| compound | symmetry | system | functional | remark | result |
|---|---|---|---|---|---|
| amorphous In-Ga oxide (In:Ga = 1:2) | - | O atom (bonded to 3 Ga; 3.75 Å from the defect) at interstitial H (charge -1; as a hydroxyl; nearest metals Ga at 2.4 Å, Ga at 2.6 Å, In at 2.7 Å, Ga at 2.9 Å and In at 2.9 Å) | LAK on r2SCAN geometries | such values missed their lab check; a learned potential made the glass; metals trap two of the electrons, and in HSE06 such forms are almost never as stable as charge +1; includes a lasting rearrangement of the glass | ¹⁷O C_Q 6.78 MHz |
| wurtzite BeO | P63mc | B on Be's site, net spin 1 μB at charge 0 and 0 μB at charge -1 | HISS | one charge is never the lowest (negative U) | ΔQ in the one-dimensional configuration coordinate diagram (0/-1) 1.58 amu^½ Å; maximum ionic displacement between the 0 and -1 charge states 0.27 Å |
| CaF2 surface with (111) orientation | - | reaction Ca* + 2 F* + CO(g) → Ca vacancy + CaF2(CO)(g) at a top Ca atom (originally bonded to 7 F), 1.52 nm² cell | r2SCAN+rVV10 | not checked against measurements | overall reaction energy, normalised to the number of atoms removed 6.16 eV |
| non-crystalline In–Ga–Zn oxide with [In]:[Ga]:[Zn] = 3:2:1 | - | In atom (bonded to 5 O; 3.20 Å from the defect) at an O vacancy (charge +2; the missing O was bonded to 2 In, 1 Ga and 1 Zn; nearest metals In at 2.5 Å, Zn at 2.5 Å, In at 2.6 Å, Ga at 3.1 Å and Ga at 3.1 Å) | HSE06 on r2SCAN geometries | such values missed their lab check, which had only other elements; a learned potential made the glass | quadrupole coupling constant C_Q of ¹¹⁵In -162 MHz |
| zirconium oxide (ZrO2) | P42/nmc | (001)-oriented surface, tetragonal structure, 15.7 Å slab, relaxed in the 1×1 cell, cut between atomic planes 0.56 Å apart, with O outermost on both sides | r2SCAN meta-GGA | may be a surface state | ionisation potential (vacuum level minus highest occupied level) 7.63 eV |
| solid LaF3 | P-3c1 | etch reaction LaF3(s) + CF3COOH(g) → LaF2(CF3COO)(g) + HF(g) | ωB97M-V//r2SCAN+rVV10 | only r2SCAN+rVV10 has a lab check's verdict | overall reaction energy, normalised to the number of atoms removed 4.42 eV |
| reaction NiCp(NO)(g) + 5 O2(g) → Ni(s) + 5 CO2(g) + 3/2 H2(g) + 1/2 N2(g) + H2O(g) | - | - | CCSD(T) with measured sublimation enthalpies | - | reaction enthalpy at 298 K -24.25 eV |
| the reaction CH3OH* → CH2OH* + H* on Rh(111) precovered with 1.3 acac per nm² | - | 1.57 nm² cell, acac: acetylacetonate | harmonic transition-state theory on r2SCAN+rVV10//rev-vdW-DF2 | the same calculation in rev-vdW-DF2 missed its lab check on clean surfaces' barriers; any barrier to entering the layer is left out; the slab's lower magnetic state isn't used | log10 of the reactive sticking coefficient at 300 °C, neglecting site blocking by the layer -0.4 |
| pristine molybdenum (110) substrate | - | N atom (in C2H6N; bonded to 2 C, and to 2 Mo of the surface) of reacted W(NtBu)2(NMe2)2 (split into C10H24N3W (on Mo) and C2H6N (on Mo)), coverage 0.65 per nm² | RPBE ΔSCF on r2SCAN+rVV10 geometries | its lab check passed, but had no case like this; other products may be lower | N 1s BE (vs. E_F, one-point calibration to experiment) 398.53 eV |
| reaction Ti(N(CH3)2)4* → Ti(CH3NCH2)(N(CH3)2)3* + H* on Si-terminated C54-TiSi2(111) precovered with 13.2 H per nm² | - | 1.82 nm² cell | optB88-vdW//rev-vdW-DF2 | the same calculation in rev-vdW-DF2 missed its lab check on clean surfaces' barriers; the layer has a lower arrangement that the search missed; the surface itself rearranges; counts from the reactant's rearranged layer; the search may have missed a lower arrangement of the layer; may include a further rebuilding of the surface; any barrier to entering the layer is left out | transition-state level on the energy profile, with the gas-phase reactant as zero -0.32 eV |
| rutile SnO2 | P42/mnm | Zn on Sn's site next to interstitial H, charge 0, spin 1/2, about C1 symmetry, nucleus: Sn with 6 O at 1.99 to 2.16 Å, 2.16 Å from the atom with the most spin | DD-PBE0 on HSE06 geometries | - | ∫(ρ↑ − ρ↓) dV over the atom's Voronoi cell -0.006 electrons |
| amorphous InGaZnO4 (cooled at 3 K/ps) | - | O atom (bonded to 2 In and 1 Zn at 1.96 to 2.16 Å), defect-free, quenched sample 6 | LAK on r2SCAN geometries | such values missed their lab check; a learned potential made the glass | ¹⁷O C_Q 4.79 MHz |